DFT results

Within PET-OMAD-S (machine-learned potential), trigonal Al6AsN5 (P31m, #157) is found to have a polycrystalline shear modulus in the Voigt-Reuss-Hill approximation of 88.51 GPa, an E_Hill of 225.1 GPa, a max. Γ phonon freq. (computed cell) of 714.9 cm-1, an energy relative to the composition-weighted average of AlN and AlAs in their P63mc forms of 157.4 meV/atom, a VRH Poisson's ratio of 0.272 and an isotropic aggregate V_P of 8.925 km s⁻¹. Within GFN1-xTB (tight binding), BeTe (F-43m) (+2.4% biaxial strain in the (110) plane, other dimensions held) is found to have an energy difference ΔE with respect to the unstrained lattice of 16.20 meV/atom and a direction-averaged in-plane stress σ_ip (positive for tension) of 4.802 GPa.